Simulation summary

| Crystal | Space group | Case | Functional | Remark | Result |
|---|---|---|---|---|---|
| Nb₆Ni₇ | - | (101̄1)-oriented film, ~8 Å thick | DFT (PBEsol) | - | mean density of states in a window of roughly ±0.2 eV centred on EF 1.160 states/eV per atom |
| Ta4SiSe8 | F-43m | (001) surface, 5.2 Å film | HSE06 hybrid DFT | - | mean density of states in a window of roughly ±0.2 eV centred on EF 0.316 states/eV per atom |
| cubic SnAu | Pm3̄m | (110)-oriented surface, t_film = 12.3 Å | HSE06 hybrid DFT | - | mean density of states in a window of roughly ±0.2 eV centred on EF 0.287 states/eV per atom |
| Hf2CuSi4 | Cmcm | (001) surface, 7.3 Å film | DFT-LDA | - | mean density of states in a window of roughly ±0.2 eV centred on EF 0.454 states/eV per atom |
| tetragonal BaPd₄Ge₄ | I4/m | (001)-oriented surface, t_film = 9.5 Å | WC | - | mean density of states in a window of roughly ±0.2 eV centred on EF 0.600 states/eV per atom |
| orthorhombic Ti₂ZnO | Cmcm | (110)-oriented surface, t_film = 8.7 Å | vdW-DF3-opt2 | - | mean density of states in a window of roughly ±0.2 eV centred on EF 0.696 states/eV per atom |
| rhombohedral MgB | R3̄m | (112̄0)-oriented surface, t_film = 4.7 Å | vdW-DF3-opt1 | doubtful | mean density of states in a window of roughly ±0.2 eV centred on EF 0.457 states/eV per atom |
| tetragonal CoNi₂Zn | P4/mmm | (110)-oriented surface, t_film = 3.6 Å | DFT (PBEsol) | - | mean density of states in a window of roughly ±0.2 eV centred on EF 0.877 states/eV per atom; spin polarization P close to the Fermi level -64.20 %; maximum local spin moment 1.849 μ_B |
| InSnBi | - | (100)-oriented film, roughly 9 Å in thickness, outermost In sites occupied by Tl | vdW-DF | - | mean density of states in a window of roughly ±0.2 eV centred on EF 0.539 states/eV per atom |
| tetragonal Ba₃Cu₂O₆ | I4/mmm | (101)-oriented surface, t_film = 11.5 Å | optPBE-vdW | - | mean density of states in a window of roughly ±0.2 eV centred on EF 0.752 states/eV per atom |
| monoclinic WSeTe | C2/m | - | vdW-DF | - | mean density of states in a window of roughly ±0.2 eV centred on EF 0.251 states/eV per atom |
| cubic HfZrMoZn | F4̄3m | (110)-oriented surface, t_film = 7.0 Å | v2-sregTM | - | mean density of states in a window of roughly ±0.2 eV centred on EF 1.124 states/eV per atom |